## trigonal NbW2S3Se3 (P3m1), substitutional Sb on the Nb site, sublattice concentration 1/4
r²SCAN+D3(BJ) results
lattice constant a: 3.305 Å
lattice constant c: 19.02 Å
mean distance from the doped site to its 6 nearest neighbours: 2.653 Å
change in volume per atom: 1.974 %